Computed values

With PBEsol, we obtain for cubic Zn7Rh in Fm-3m a Voigt–Reuss–Hill shear modulus of 44.08 GPa, a VRH Young's modulus of 118.3 GPa, a single-crystal elastic constant C11 of 155.4 GPa, a single-crystal elastic constant C12 of 109.9 GPa, a single-crystal elastic constant C44 of 68.48 GPa and a νH of 0.342. Calculations on MgSc2HfO6 in R-3 with PBEsol yield a Voigt–Reuss–Hill shear modulus of 72.51 GPa, a VRH Young's modulus of 181.8 GPa, a single-crystal elastic constant C11 of 344.0 GPa, a single-crystal elastic constant C12 of 118.9 GPa and a single-crystal elastic constant C13 of 43.09 GPa.